Calculated properties

The zinc–arsenic complex (Zn_Ga–As_N) in GaN (gallium nitride) (lowest formation energy configuration for each q) was studied in HSE06 (remark: the spin is unsure; it may have changed its form; not checked against measurements), where its formation energy at +2% (001) biaxial strain relative to the unstrained crystal, charge state +1, Fermi level at the valence band maximum equals -482 meV.